Computed values

Rb2TeS [R3m]; r²SCAN+rVV10; shear modulus μ 6 GPa; Young's modulus E 17 GPa
Zr4Sb2O [I4/mmm]; DFT (r2SCAN); shear modulus μ 25 GPa; Young's modulus E 70 GPa
Sr8O9 [P4/mmm]; DFT (r2SCAN); shear modulus μ 56 GPa; Young's modulus E 139 GPa
Ti7NiO16 [P-1]; DFT (r2SCAN); shear modulus μ 97 GPa; Young's modulus E 254 GPa
Zr4NiGe [I422]; DFT (PBEsol); shear modulus μ 31 GPa; Young's modulus E 87 GPa
Tl3Hf4Zr2N4 [P-6m2]; DFT (r2SCAN); shear modulus μ 71 GPa; Young's modulus E 184 GPa
Ag3SiO4 [C2/c]; DFT (r2SCAN); shear modulus μ 18 GPa; Young's modulus E 52 GPa
MgS (magnesium sulfide) [P4]; DFT (r2SCAN); shear modulus μ 51 GPa; Young's modulus E 124 GPa
ScAlO3 [P63/mmc]; DFT (r2SCAN); shear modulus μ 110 GPa; Young's modulus E 281 GPa [observed: ScAlO3 (perovskite, Pnma): shear modulus = 140 GPa (isotropic aggregate)]
Pt7Si2Bi [I4/mmm]; DFT (r2SCAN); shear modulus μ 52 GPa; Young's modulus E 145 GPa
BiGaHfSnO8 [Imm2]; DFT (r2SCAN); shear modulus μ 89 GPa; Young's modulus E 231 GPa
NiMg3O4 [Pm-3m]; r²SCAN+U+rVV10; shear modulus μ 131 GPa; Young's modulus E 316 GPa